Simulation summary

We ran r2SCAN+U on the triclinic Ba3Mo2O2(PO4)4(01-1) surface (#2) (outermost layer O (out of BaO2P), subsurface O, BaOP (out of BaO2P) and 2 O, from the bulk band edges) and found that its ionization potential is 6.49 eV.
When the tetragonal Cu2HgO4(105) surface (#141) (outermost layer Cu (out of 3 Cu), subsurface 2 O (out of HgO3) and Cu) is calculated with r2SCAN meta-GGA, the work function is 6.66 eV.
We ran r2SCAN with HSE06 band edges on Al vacancy in α-Al2O3 (R-3c) (in the growth that favours it most) (remark: further charges may be stable) and found that its formation energy with Fermi level at valence band top (charge -2) is 9.66 eV and its formation energy with Fermi level at valence band top (charge -3) is 13.05 eV.
When the tetragonal Ag3InGa2Se6(110) surface (#82) (outermost layer 3 Se, subsurface Ag3In2Ga, from the bulk band edges) is calculated with HSE06 hybrid DFT, the electron affinity is 4.73 eV.
When the monoclinic Li3Ba2TaN4(10-1) surface (#15) (outermost layer Ba, subsurface N, from the bulk band edges) is calculated with r2SCAN meta-GGA, the electron affinity is -0.90 eV.
We ran HSE06 hybrid DFT on the point defect v(W) in rhombohedral tricalcium tungstate (Ca3WO6) (#148) (3a site at (0, 0, 0)) (remark: further charges may be stable) and found that its transition level above valence band (-2/-4) is 3.23 eV and its transition level below conduction band (-2/-4) is 1.65 eV.
When F on O's site next to a vacancy of Hf in HfZrO4 (Pc) (an ordered alloy) is calculated with HSE06 hybrid DFT (remark: F_O–v_Hf(+1) can rearrange into a lower defect; the host may rearrange around F_O–v_Hf(+1); F_O–v_Hf can rearrange into a lower defect; v_Hf(0) can rearrange into a lower defect; the host may rearrange around v_Hf(0); v_Hf can rearrange into a lower defect), the binding energy (positive if they attract) (Fermi level at the host's own trapped hole's level) is 0.51 eV.
When the (010) surface of FeSiB (C2/m) (ending in FeSiB over FeSiB) is calculated with r2SCAN meta-GGA, the surface energy is 2.24 J/m².
When the triclinic bismuth niobate(001) surface (outermost layer O, subsurface Bi) is calculated with r2SCAN meta-GGA, the tensile surface stress averaged over directions is 1.0 N/m.
We ran r2SCAN with HSE06 band edges on F on O's site in orthorhombic Y2TiO5 (Pnma) (site 4c at 0.49 0.25 0.11) (remark: further charges may be stable) and found that its unpaired electrons (charge +1) is 0.00 and its unpaired electrons (charge 0) is 1.
We ran DD-RSH-CAM on the point defect v(As) in rhombohedral ordered In0.5Al0.5As (#160) (3a site at (0, 0, 0.62)) and found that its transition level above valence band (+1/0) is 0.74 eV, its transition level below conduction band (+1/0) is 0.78 eV, its transition level above valence band (0/-1) is 0.93 eV and its transition level below conduction band (0/-1) is 0.59 eV.
When the B(Si)–Bi(Si) center in c-silicon is calculated with r2SCAN meta-GGA, the binding energy (positive if they attract) (B_Si(-1) + Bi_Si(+1) → B_Si–Bi_Si(0)) is 0.60 eV.
We ran r2SCAN meta-GGA on a dilute S impurity in orthorhombic ZrPtGe (#62) (remark: it replaces Ge; with a chemical potential of -0.78 eV for the replaced atom) and found that its heat of solution from its element is -0.09 eV.
We ran HSE06 hybrid DFT on the (010) surface of NaCaBe2(BO3)2F (Cc) (ending in Be2O (out of Be2B2O2) over F, O, O, B2O (out of Be2B2O2) and O, from the bulk band edges) and found that its electron affinity is 0.92 eV.
We ran r2SCAN+rVV10 on the tetragonal ordered Mg0.2Hg0.8Te(100) surface (#119) (outermost layer MgHg4Te5, subsurface MgHg4Te5) and found that its theoretical gap at face is 0.10 eV.
When the orthorhombic LaGe5(001) surface (#71) (outermost layer 2 Ge, subsurface LaGe) is calculated with r2SCAN meta-GGA, the outer atoms move out from slab middle (Ge) is -0.04 Å.
We ran HSE06 hybrid DFT on interstitial H in BiB3O6 (Pca21) and found that its transition level above valence band (+1/-1) is 4.25 eV and its transition level below conduction band (+1/-1) is 1.13 eV.
When the monoclinic Sr2GdRuO6(10-1) surface (#14) (outermost layer O, subsurface O and O, from the bulk band edges) is calculated with r2SCAN meta-GGA, the electron affinity is 4.10 eV.
When the point defect Al(Mg) in tetragonal MgSb2O4 (#135) is calculated with HSE06 hybrid DFT, the transition level above valence band (+1/0) is 3.27 eV and the transition level below conduction band (+1/0) is 0.15 eV.
When the point defect Cl(Se) in monoclinic GeIrSe (#4) (2a site at (0.34, 0.26, 0.94)) is calculated with r2SCAN with HSE06 band edges, the transition level above valence band (+1/0) is 0.74 eV, the transition level below conduction band (+1/0) is 0.61 eV, the transition level above valence band (0/-1) is 0.87 eV and the transition level below conduction band (0/-1) is 0.48 eV.
When the (001) surface plane of orthorhombic gadolinium monosilicide (GdSi) (#62) (outermost layer GdSi, subsurface GdSi) is calculated with r2SCAN meta-GGA, the outer atoms move out from slab middle (Si) is -0.18 Å and the outer atoms move out from slab middle (Gd) is -0.07 Å.
When Al on Ge's site next to interstitial Li in diamond-cubic Ge (Fd-3m) is calculated with HSE06 hybrid DFT (remark: shallow levels aren't counted), the only stable charge is 0 e.
When the point defect v(O) in triclinic Zr2ON2 (#1) (1a site at (0.52, 0.06, 0.84)) is calculated with HSE06 hybrid DFT (remark: further charges may be stable), the transition level above valence band (+2/+1) is 1.58 eV, the transition level below conduction band (+2/+1) is 1.07 eV, the transition level above valence band (+1/0) is 2.07 eV and the transition level below conduction band (+1/0) is 0.58 eV.
We ran r2SCAN+rVV10 on the point defect v(H)^{0} in tetragonal La2Nd2H (#123) (H-rich) and found that its unrelaxed formation energy is 1.26 eV.
When the point defect S(i) in orthorhombic ordered Bi2Se1.5S1.5 (#26) is calculated with HSE06 hybrid DFT (remark: further charges may be stable), the transition level above valence band (+4/+2) is 0.40 eV, the transition level below conduction band (+4/+2) is 1.28 eV, the transition level above valence band (+2/0) is 0.65 eV, the transition level below conduction band (+2/0) is 1.03 eV, the transition level above valence band (0/-2) is 1.47 eV and the transition level below conduction band (0/-2) is 0.21 eV.
We ran r2SCAN+rVV10 with HSE06 band edges on the point defect Se(Zn) in rhombohedral ordered Mg0.5Zn0.5Se (#160) and found that its emission width at 300 K (hole capture at charge -1) is 0.49 eV.
When Zr on Y's site in YAl3N4 (Cm) is calculated with r2SCAN with HSE06 band edges (remark: further charges may be stable), the unpaired electrons (charge +1) is 0.00 and the unpaired electrons (charge 0) is 1.
When the trigonal NiMnSe2(10-12) surface (#164) (outermost layer Se, subsurface NiMn, from the bulk band edges) is calculated with r2SCAN meta-GGA, the ionization potential is 4.84 eV.
We ran r2SCAN meta-GGA on the (110) surface of Mg2Ge3O8 (C2/m) (ending in O over O and Mg) and found that its filled surface states above valence top is 0.76 eV, its empty surface states below conduction bottom is 0.15 eV and its tensile surface stress averaged over directions is 1.4 N/m.
When the six-layer hexagonal barium ruthenate(0001) surface (outermost layer Ru, subsurface 3 O and, on the other side, outermost layer 3 O, subsurface Ba) is calculated with r2SCAN meta-GGA, the mean surface energy is 1.28 J/m² and the mean tensile surface stress averaged over directions is -1.2 N/m.
When the (100) surface of NdSBr (P21/c) (ending in Br over Nd) is calculated with r2SCAN+rVV10, the outer atoms move out from slab middle (Br) is 0.10 Å.
We ran r2SCAN with HSE06 band edges on N on Se's site in ThOSe (P4/nmm) and found that its emission width at 300 K (electron capture at charge 0) is 0.48 eV.